First-principles data

We ran HSE06 on C on O's site next to F on O's site in HfO2 (space group Pca21) (charge 0, spin 1/2, on the O site with 3 Hf at a mean 2.10 Å and the O site with 4 Hf at a mean 2.18 Å, about C1 symmetry, nucleus: O with 3 Hf at 2.07 to 2.12 Å, 4.27 Å from the atom with the most spin) (remark: this charge is never the stable one; the electron may be partly the host's own) and found that its isotropic ¹⁷O hyperfine coupling a is -11.0 MHz, its axial ¹⁷O hyperfine coupling b (A∥ = a + 2b) is -3.06 MHz, its quadrupole coupling eQVzz/h of ¹⁷O is 1.85 MHz, its field-gradient asymmetry η is 0.57, its net spin on the atom (in its Voronoi cell) is 0.017 electrons and its net s spin on the atom (in its PAW sphere) is 0.001 electrons.
We ran HSE06 on Ir on Al's site in alpha-Al2O3 (space group R-3c) (charge +1, spin 1/2, about C3 symmetry, nucleus: O with 4 Al at 1.81 to 1.98 Å, 3.82 Å from the atom with the most spin, mean of 3 alike) and found that its isotropic ¹⁷O hyperfine coupling a is -1.48 MHz, its axial ¹⁷O hyperfine coupling b (A∥ = a + 2b) is -0.63 MHz, its quadrupole coupling eQVzz/h of ¹⁷O is 2.28 MHz, its field-gradient asymmetry η is 0.43, its net spin on the atom (in its Voronoi cell) is 0.003 electrons and its net p spin on the atom (in its PAW sphere) is 0.002 electrons.